First-principles data

formula & symmetry & theory & magnetic moment per atom [μB/atom] \\
\hline
GaO$_{6}$TaTi & P4$_{2}$nm & r2SCANh & 0.00 \\